First-principles data

Bi2SeS2 in Pnma, wavelength: 589 by HSE06 with independent particles, at long wavelengths => long-wave refractive index by independent particles on HSE06's bands 3.21, long-wave birefringence by independent particles on HSE06's bands 0.397